Formula	Space group	Case	Theory	Result
scandium tin oxide (Sc$_{3}$SnO$_{2}$)	P6$_{3}$/mmc	-	SevenNet-l3i5 (machine-learned potential)	VRH shear modulus G 58.58 GPa; modulus of elasticity (Hill average) 151.1 GPa; C$_{11}$ 179.7 GPa; C$_{12}$ 81.93 GPa; C$_{13}$ 88.33 GPa; C$_{33}$ 206.3 GPa
Rh2Pt2Ni3Al7	P4/mmm	-	MACE-MPA-0 (machine-learned potential)	VRH shear modulus G 58.59 GPa; modulus of elasticity (Hill average) 159.1 GPa; C$_{11}$ 235.0 GPa; C$_{12}$ 151.3 GPa; C$_{13}$ 173.9 GPa; C$_{33}$ 211.0 GPa
RbBrF$_{2}$	R-3m	on the lattice of CsBrF2	GGA-PBEsol	VRH shear modulus G 2.25 GPa; modulus of elasticity (Hill average) 5.99 GPa; C$_{11}$ 10.75 GPa; C$_{12}$ 2.69 GPa; C$_{13}$ 3.62 GPa
potassium manganese bismuth chloride (KMnBiCl$_{6}$)	P312	-	GGA-PBEsol	VRH shear modulus G 6.22 GPa; modulus of elasticity (Hill average) 16.50 GPa; C$_{11}$ 34.32 GPa; C$_{12}$ 19.72 GPa; C$_{13}$ 11.00 GPa; C$_{33}$ 13.47 GPa
vanadium cobalt silicide (VCo$_{4}$Si$_{5}$)	P3m1	-	MACE-MPA-0 (machine-learned potential)	VRH shear modulus G 48.33 GPa; modulus of elasticity (Hill average) 131.8 GPa; C$_{11}$ 216.3 GPa; C$_{12}$ 161.9 GPa; C$_{13}$ 112.0 GPa; C$_{33}$ 239.8 GPa
niobium cobalt telluride (NbCo$_{3}$Te$_{4}$)	P-43m	-	PET-OMat-S (machine-learned potential)	VRH shear modulus G 9.36 GPa; modulus of elasticity (Hill average) 25.86 GPa; C$_{11}$ 49.68 GPa; C$_{12}$ 29.35 GPa; C$_{44}$ 8.87 GPa; Voigt-Reuss-Hill Poisson ratio ν$_{VRH}$ 0.381
La$_{8}$As$_{2}$Sb$_{2}$SeS$_{3}$	C2/m	-	PET-OMat-S (machine-learned potential)	VRH shear modulus G 34.18 GPa; modulus of elasticity (Hill average) 87.30 GPa; Voigt-Reuss-Hill Poisson ratio ν$_{VRH}$ 0.277; longitudinal acoustic velocity (polycrystalline average) 4.310 km/s; isotropic aggregate V$_{S}$ 2.393 km/s; Debye temperature derived from elastic moduli 257.7 K
Ni-Cu-Co compound Ni$_{3}$Cu$_{2}$Co$_{2}$	C2/m	-	MACE-MPA-0 (machine-learned potential)	VRH shear modulus G 86.26 GPa; modulus of elasticity (Hill average) 223.9 GPa; Voigt-Reuss-Hill Poisson ratio ν$_{VRH}$ 0.298; longitudinal acoustic velocity (polycrystalline average) 5.797 km/s; isotropic aggregate V$_{S}$ 3.109 km/s; Debye temperature derived from elastic moduli 462.1 K